Calculated properties

formula  symmetry  case  theory  result
ScInAlN₃  Cm  (001) in-plane biaxial strain of -1.2%  PBEsol  first-shell N bond distance (max.) 2.370 Å; strain along the (001) plane normal 1.147 %
YSc₃InN₅  Imm2  under 15 GPa  r²SCAN  first-shell N bond distance (max.) 2.339 Å; ΔV/V -6.479 %
YIn₂N₃  Immm  (001) in-plane biaxial strain of +1.6%  PBE  first-shell N bond distance (max.) 2.463 Å; strain along the (001) plane normal -0.830 %
disilicon dinitride oxide (Si₂N₂O)  Cmc2₁  -1% [001] uniaxial strain  PBEsol  first-shell N bond distance (max.) 1.732 Å; avg. transverse strain εT 0.121 %
ordered W₀.₁₂₅Mo₀.₈₇₅N  P2/m  +3% [100] uniaxial strain  PBE  first-shell N bond distance (max.) 2.238 Å; avg. transverse strain εT -0.681 %
TiMoN₂  Pmm2  (100) in-plane biaxial strain of +1%  PBEsol  first-shell N bond distance (max.) 2.163 Å; strain along the (100) plane normal -0.336 %
AlB2N3  Amm2  at 4 GPa  PBE+D3(BJ)  first-shell N bond distance (max.) 1.646 Å; ΔV/V -9.299 %
CeNO4  Cmcm  +3% uniaxial strain along [100]  PBE  first-shell N bond distance (max.) 1.297 Å; avg. transverse strain εT -0.675 %
ZrTaNbN₃  Imm2  (001) in-plane biaxial strain of +1.2%  r²SCAN  first-shell N bond distance (max.) 2.341 Å; strain along the (001) plane normal -1.433 %
WMoN2  Pmm2  +3% biaxial strain in the (001) plane  PBE  first-shell N bond distance (max.) 2.250 Å; strain along the (001) plane normal -1.828 %
orthorhombic zinc germanium nitride  -  -  PBE  first-shell N bond distance (max.) 2.065 Å
W₃Mo₂CrN₆  C2/m  (001) in-plane biaxial strain of +2.4%  PBE  first-shell N bond distance (max.) 2.323 Å; strain along the (001) plane normal -1.550 %
Ga₂B₂N₃As  Pmm2  -  rev-vdW-DF2  first-shell N bond distance (max.) 1.797 Å
ordered In₁.₅Al₀.₅BN₃  Cm  under 2.5 GPa  r²SCAN  first-shell N bond distance (max.) 1.870 Å; ΔV/V -1.459 %
ordered Sn₀.₅Ge₀.₅N  Ima2  (010) in-plane biaxial strain of +3%  PBE  first-shell N bond distance (max.) 1.953 Å; strain along the (010) plane normal -1.699 %
ordered Ge₀.₅Si₂.₅N₄  Pm  (001) in-plane biaxial strain of -3%  PBEsol  first-shell N bond distance (max.) 1.818 Å; strain along the (001) plane normal 2.221 %
ZrTi₅N₆  C2/m  -1.2% [100] uniaxial strain  PBE  first-shell N bond distance (max.) 2.220 Å; avg. transverse strain εT 0.308 %
ScBN2  C2/m  +2.4% biaxial strain in the (001) plane  PBE  first-shell N bond distance (max.) 1.594 Å; strain along the (001) plane normal -2.386 %
AlP₂N₃  C2/m  (001) in-plane biaxial strain of -1%  rev-vdW-DF2  first-shell N bond distance (max.) 1.893 Å; strain along the (001) plane normal 1.016 %
ordered W₀.₅Mo₁.₅N  Imm2  (100) in-plane biaxial strain of -0.8%  PBE  first-shell N bond distance (max.) 2.134 Å; strain along the (100) plane normal 0.432 %
AlBN2  Imm2  -0.8% uniaxial strain along [010]  r2SCAN+D3(BJ)  first-shell N bond distance (max.) 1.851 Å
Hf3ZrN4  C2/m  -3% uniaxial strain along [010]  r²SCAN  first-shell N bond distance (max.) 2.331 Å; avg. transverse strain εT 0.872 %
Sn2GeSi3N8  Pm  -2% biaxial strain in the (010) plane  PBE  first-shell N bond distance (max.) 2.064 Å; strain along the (010) plane normal 0.741 %
TaNb₂N₃  Cm  (001) in-plane biaxial strain of +1.5%  PBE  first-shell N bond distance (max.) 2.274 Å; strain along the (001) plane normal -0.849 %